Simulation summary

A metal with a share of the trapped electrons at an O vacancy holding one H (charge -1; with two electrons trapped on metals) in amorphous In-Ga-Zn oxide (In:Ga:Zn = 3:1:2) was studied in HSE06 ΔSCF on r2SCAN geometries (remark: not checked against measurements; a learned potential made the glass; without the cell's charged background, about 0.2 eV higher per unit of positive charge; most sites may ionize in a larger cell; some sites aren't minima in HSE06; some sites include a lasting rearrangement of the glass; most sites are probably less stable than at charge +1), where its core-level In 3d binding-energy shift (relative to its element's mean in the defect-free film, mean over 28 sites where that is In) equals -0.52 eV, its core-level In 3d binding-energy shift (relative to its element's mean in the defect-free film, lowest of 28 sites where that is In) equals -1.41 eV, its core-level In 3d binding-energy shift (relative to its element's mean in the defect-free film, highest of 28 sites where that is In) equals 0.11 eV, its core-level In 3d binding-energy shift (relative to its element's mean in the defect-free film, mean over the 10 sites where it's bonded to 3 O) equals -0.58 eV, its core-level In 3d binding-energy shift (relative to its element's mean in the defect-free film, mean over the 6 sites where it's bonded to 4 O) equals -0.45 eV and its core-level In 3d binding-energy shift (relative to its element's mean in the defect-free film, mean over the 4 sites where it's bonded to 4 O and 1 H) equals -0.72 eV.